crystal  symmetry  case  method  remark  highest phonon wavenumber at q = 0 (without LO–TO splitting) [cm^-1]
cubic AgSc5S8  F-43m, #216  -  PET-MAD-S 1.6 (machine-learned potential)  without LO-TO splitting  364
trigonal ordered Hf0.5Zr0.5S0.75Se1.25  P3m1, #156  (0001) biaxial strain, ε_∥ = +3%, ε_⊥ = 0  rVV10  without LO-TO splitting  285
Ba2IrO4  I4/mmm  +0.5% biaxial strain in the (110) plane  r²SCAN  without LO-TO splitting  549
CoCuPt8  Cmmm  -  r²SCAN  without LO-TO splitting  228
monoclinic Sn2MoHfS8  C2/m, #12  (010) in-plane biaxial strain of +1.5%  GGA-PBEsol  without LO-TO splitting  334
orthorhombic AlV2  Cmcm, #63  (010) in-plane biaxial strain of +3%  r²SCAN  without LO-TO splitting  383
hexagonal AlNb  P6_3/mmc, #194  -  r²SCAN  without LO-TO splitting  345
TiTaNbIr  F-43m  -1.5% biaxial strain in the (001) plane  HSE06  without LO-TO splitting  267
monoclinic BiScSb2Se2Te4  Pm, #6  (010) in-plane biaxial strain of +1.5%  rVV10  without LO-TO splitting  210
orthorhombic FeMnNb4Ta4  Cmmm, #65  +2.4% [010] uniaxial strain, lateral dimensions fixed  MACE-MPA-0 (machine-learned potential)  without LO-TO splitting  235
orthorhombic Au2BaP4  Fddd, #70  (010) in-plane biaxial strain of +2%  HISS  without LO-TO splitting  493
rhombohedral ZrMn2CdO6  R3, #146  -  r²SCAN  without LO-TO splitting  618